Calculated properties

Ni3Pb2S2 [R-3m], under -1.5% of biaxial strain in the (0001) plane | GGA-PBEsol | calculated electronic gap between occupied and empty levels: 0.000 eV
Cd4TeSe3 [P-43m] | bond-order (force field) | θ_D^el: 181.7 K
PtPdNi2 [Pmmm], (110) surface, 8.7 Å film | EAM (force field) | γ_surf: 1.96 J m-2
In6P3AsSb2 [P3m1], neutral antimony antisite on the phosphorus site (SbP) (site 2 of 3), 36 atoms per supercell, pure elements as reference | SevenNet-0 (machine-learned potential) | energy of formation: 0.21 eV
Ti2LiNaO4 [C2/m], (010) face, film thickness 7.3 Å | MACE-MPA-0 (machine-learned potential) | γ_surf: 1.01 J m-2
InGaSe2 [P3m1] | r²SCAN+D3(BJ) | calculated direct gap E_g,dir: 0.758 eV
BaTiNi2Sb2 [R3m], (11-20) surface, 6.4 Å film | GGA-PBEsol | γ_surf: 1.12 J m-2
MoNbS3 [P21/m] | LAK (remark: doubtful: it includes the strain energy of another functional's geometry) | ΔE_f: -1.05 eV atom⁻¹